Formula  Symmetry  Case  Method  Result
CsH2RbTe2  Pm, no. 6  -  r2SCAN meta-GGA  lowest zone-centre optic mode frequency (negative when imaginary) 19.79 cm-1; relative permittivity ε_r (electronic contribution, averaged over directions) 3.117; isotropically averaged refractive index n(λ → ∞) 1.766
Cl3P  P63, no. 173  1.5 GPa  PET-MAD-S 1.6+D3(BJ) (machine-learned potential)  lowest zone-centre optic mode frequency (negative when imaginary) 63.67 cm-1
InLa7  Fm-3m, no. 225  -  DFT (PBEsol)  lowest zone-centre optic mode frequency (negative when imaginary) 24.07 cm-1
CdSeTe4Zn4  R3m, no. 160  +2.4% equibiaxial strain in (10-10), other strain components zero  PET-MAD-S 1.6 (machine-learned potential)  lowest zone-centre optic mode frequency (negative when imaginary) 27.67 cm-1
hexagonal WC  P-6m2  +1.6% uniaxial strain along [0001]  optPBE-vdW  lowest zone-centre optic mode frequency (negative when imaginary) 523.9 cm-1
PbSnSSe  Cm  -  MACE-MPA-0 (machine-learned potential)  lowest zone-centre optic mode frequency (negative when imaginary) 34.97 cm-1
Cu2SnTe3  Imm2, no. 44  +3% equibiaxial strain in (010), other strain components zero  r2SCAN meta-GGA  lowest zone-centre optic mode frequency (negative when imaginary) 50.16 cm-1
As3CdO6Tl  R3, no. 146  -  DFT (PBEsol)  lowest zone-centre optic mode frequency (negative when imaginary) 41.29 cm-1; relative permittivity ε_r (electronic contribution, averaged over directions) 4.070; isotropically averaged refractive index n(λ → ∞) 2.018; signed birefringence (n_ε − n_ω) 0.018
ILi2O6Y  R-3, no. 148  8 GPa  r2SCAN meta-GGA  lowest zone-centre optic mode frequency (negative when imaginary) 168.5 cm-1; relative permittivity ε_r (electronic contribution, averaged over directions) 3.410; isotropically averaged refractive index n(λ → ∞) 1.847; signed birefringence (n_ε − n_ω) 0.026
AuCaPSr  F-43m, no. 216  -  r2SCAN meta-GGA  lowest zone-centre optic mode frequency (negative when imaginary) 79.23 cm-1; directionally averaged lattice thermal conductivity κ_L at 300 K 1.218 W m⁻¹ K⁻¹; average lattice thermal conductivity of the isotopically pure crystal at 300 K 1.222 W m⁻¹ K⁻¹
TaCr2  Fd-3m  +2.25% biaxial strain in the (111) plane  GAM  lowest zone-centre optic mode frequency (negative when imaginary) 151.5 cm-1
AsCdPd5  P4/mmm, no. 123  -  MACE-MPA-0 (machine-learned potential)  lowest zone-centre optic mode frequency (negative when imaginary) 81.54 cm-1
NbPt4V3  I4/mmm, no. 139  -  r2SCAN meta-GGA  lowest zone-centre optic mode frequency (negative when imaginary) 70.20 cm-1
Ge2STe3  Cm, no. 8  -  r2SCAN+D3(BJ)  lowest zone-centre optic mode frequency (negative when imaginary) 48.19 cm-1
Nb3B4  Immm  -  SevenNet-l3i5 (machine-learned potential)  lowest zone-centre optic mode frequency (negative when imaginary) 135.5 cm-1
CsI2  C2/m, no. 12  [010]–[100] shear strain: +4.5%  HSE06 hybrid DFT  lowest zone-centre optic mode frequency (negative when imaginary) 10.80 cm-1